crystal, symmetry, theory, mixing enthalpy with respect to I4/mmm Ta2W2Ir and I4/mmm Ta2Nb2Ir [meV/atom]
Ta-Nb-W-Ir compound Ta2NbWIr, "Fmm2, no. 42", MACE-MPA-0 (machine-learned potential), -15.44